First-principles data

Crystal & Space group & Functional & ΔE$_f$ [eV per atom] \\
\hline
Cs$_2$VPbCl$_6$ & Fm$\bar{3}$m & PET-OMat-S (machine-learned potential) & -1.69 \\